GaFeNb [P-62m] by DFT (r2SCAN) → distance between the nearest iron and gallium atoms 2.52 Å, distance between the nearest niobium and iron atoms 2.66 Å
GaZn₂Ta [P4/mmm] by DFT (r2SCAN) → distance between the nearest tantalum and gallium atoms 2.73 Å, shortest Zn–Zn distance 2.73 Å
RhAgF₆ [Fm-3m] by DFT (r2SCAN) → distance between the nearest rhodium and fluorine atoms 1.89 Å, distance between the nearest silver and fluorine atoms 2.30 Å
Au₆CrMg [P4/mmm] by DFT (r2SCAN) → shortest Au–Au distance 2.89 Å, distance between the nearest chromium and gold atoms 2.89 Å, distance between the nearest magnesium and gold atoms 2.89 Å
RbZnSb [P-6m2] by r2SCAN+rVV10 → distance between the nearest zinc and antimony atoms 2.61 Å, distance between the nearest rubidium and zinc atoms 3.82 Å
RuK₃Cl₆ [P2₁/c] by r2SCAN+rVV10 → distance between the nearest ruthenium and chlorine atoms 2.37 Å, distance between the nearest potassium and chlorine atoms 2.98 Å
GdIr2B2 [Fddd] by DFT (r2SCAN) → distance between the nearest iridium and boron atoms 2.07 Å, distance between the nearest gadolinium and boron atoms 2.98 Å
CoCa₂C [I-42d] by DFT (r2SCAN) → distance between the nearest cobalt and carbon atoms 1.81 Å, distance between the nearest calcium and carbon atoms 2.57 Å